First-principles data

HSE06-D3(BJ)//r²SCAN+rVV10 with a ωB97M-V cluster correction predicts that the etch step (*Ge)GeHCl2 + HF(g) → *GeH + GeHCl2F(g) (HF breaking the last Ge-Ge back bond) on Ge(111), with one H on each top Ge atom (1.25 nm² cell) (remark: not checked against measurements) has a reactant adsorption energy (negative if bound) of -0.24 eV, a ΔE_rxn with reactants and products at infinite separation of 0.33 eV, a ΔE (separated reactants → adsorbed products) of 0.00 eV and an E_des of the gaseous product of 0.32 eV.

r²SCAN+rVV10 gives a 3-atom copper nucleus on the clean monoclinic ZrO₂(-111) surface (energetically best mounded or standing shape) a shortest Cu-Cu bond length in the cluster of 2.26 angstrom, a shortest distance to a surface O atom of 1.87 angstrom, a total Bader charge of the cluster of 0.14 e, a cluster-projected net spin moment, Hirshfeld scheme of 0.6 μB and an adhesion energy from a single-point free-cluster reference at the supported geometry (positive if bound) of 3.16 eV.

ωB97M-V/SMD//B3LYP-D4 with no outer waters predicts that [Ga(CH₃N₅)(OH)₂(H₂O)₃]+ in water (octahedral, singlet, ligand bound by 1 ring N, protonated at ring N; ligand, in any protonation state: 5-aminotetrazolate) has a Wiberg bond index between Ga and the ring N of the ligand of 0.42, a lowest Ga–OH Wiberg bond index of 0.61, a largest Ga–hydroxide Wiberg bond order of 0.66, a smallest Ga–O(water) Wiberg bond index (WBI) of 0.28 and a max Wiberg BO for Ga–aqua bonds of 0.31.

LAK + Landauer transport gives the CsCl-type RhAl(110) / 4 atomic planes of bcc Ta(110) / CsCl-type RhAl(110) junction (bottom/middle/top, surface cell ratio 4:6:4, ε_max = 2.7%, in-plane rotation of close-packed rows between adjacent crystals 16° (lower interface), 16° (upper interface)) (remark: the same calculation in r2SCAN missed its lab check on sharp joins of pure metals; an idealized interface) an area-normalized resistance of 10.4 fΩ m², an electron reflection coefficient R (mean) of 81.2 % and a G/A (Landauer) of 0.07810 ×10¹⁵ S/m².

ωB97M-V//ωB97X-D3(BJ) predicts that gaseous MoOF2 (remark: the singlet is spin-contaminated, so the true gap may be twice this) has a singlet energy relative to the triplet of 25.1 kJ/mol.

rev-vdW-DF2//r²SCAN+rVV10 gives the reaction SiH3CH3(g) → SiH3* + CH3* (dissociative adsorption) at the two atoms of one dimer (bare Si and bare Si) on (001)-oriented Si with an otherwise Cl-saturated 2×1 surface reconstruction (cell area 2.36 nm²) (remark: not checked against measurements) a reactant adsorption energy (negative if bound) of -0.73 eV and an energy change on forming the product from the separated reactants of -2.37 eV.

B2GP-PLYP-D3(BJ)//ωB97X-D3(BJ) predicts that the gas-phase dissociation ZnEt(vinyl) → Zn(vinyl) + C2H5 (remark: not checked against measurements) has a dissociation energy at 0 K of 2.85 eV.

r²SCAN-D4//ωB97X-D3(BJ) gives the gas-phase dissociative ionization e⁻ + TiCl3(OSiMe3) → TiCl3 + OSiMe3⁺ (rearranged) + 2 e⁻ (remark: not checked against measurements) a thermochemical reaction threshold ΔE(0 K) of 11.07 eV.

RPBE gives N₂ on unpassivated, bare Mo(110) (undissociated, 0.89 molecules/nm²) (remark: the same calculation in r2SCAN+rVV10 missed its lab check) an E_slab+ads − E_slab − E_ads,free of -0.85 eV.

transition-state theory on ωB97M-V//r²SCAN+rVV10 predicts that H2 adsorbed on a full inhibitor layer of methanesulfonic acid (bound by MeSO3H + OH* → CH3SO3* + H2O; 3.6 per nm²) on amorphous Al₂O₃ with 7.2 OH/nm² (surface cell area 1.11 nm²) (remark: r2SCAN+rVV10 missed its lab check on layers' densities and losses; one patch of a glass that a learned potential made; the reference surface relaxed to a lower form; the slab has a lower form) has a lg(k_des/s⁻¹), molecular desorption, T = 150 °C of 12.9, a lg(k_des/s⁻¹), molecular desorption, T = 250 °C of 12.9, a lg(k_des/s⁻¹), molecular desorption, T = 350 °C of 12.8 and a lg(k_des/s⁻¹), molecular desorption, T = 450 °C of 12.8.

r²SCAN+rVV10 gives the reaction [C2H3O2]* + Ru(chd)(CO)3 → [C2H3O2]Ru(chd)(CO)2* + CO (Ru(chd)(CO)3 = tricarbonyl(1,3-cyclohexadiene)ruthenium) at a full inhibitor layer of acetic acid (bound by AcOH → C2H3O2* + ½ H2; 5.6 per nm²) on clean TiN(100) (surface cell area 1.78 nm²) (remark: not checked against measurements; from a constrained structure, not a true saddle; its electronic state is in doubt) an activation energy from the adsorbed state of 4.09 eV.

r²SCAN+rVV10 gives ZrO₂:(La,F) in the polar Pca2₁ phase, 12.5% cation-site La and 6.25% anion-site F (no applied stress, one SQS realization with cell contents Zr₂₈La₄O₆₀F₄) (remark: not checked against measurements) an average high-frequency dielectric constant ε∞ of 4.83.